DFT results

a-InGaZnO₄ model prepared by cooling at 270 K/ps, O atom (bonded to 2 In and 1 Ga; 3.20 Å from the defect) at an O vacancy holding one H (charge +1; as H on metal; the missing O was bonded to 2 In, 1 Ga and 1 Zn; nearest metals In at 2.0 Å, Zn at 2.2 Å, In at 2.8 Å, Ga at 3.3 Å and Ga at 3.5 Å) / r2SCAN meta-GGA (remark: such values missed their lab check; a learned potential made the glass; includes a lasting rearrangement of the glass) / ¹⁷O QCC (C_Q): 5.68 MHz / electric field gradient asymmetry parameter: 0.21
amorphous indium gallium zinc oxide with an atomic ratio of In:Ga:Zn = 4:2:3, O atom (bonded to 3 In; 2.83 Å from the defect) at an O vacancy (charge 0; the missing O was bonded to 4 In; nearest metals In at 2.2 Å, In at 2.2 Å, In at 2.4 Å, In at 2.4 Å and In at 3.1 Å) / r2SCAN meta-GGA (remark: such values missed their lab check; a learned potential made the glass) / ¹⁷O QCC (C_Q): 5.03 MHz / electric field gradient asymmetry parameter: 0.31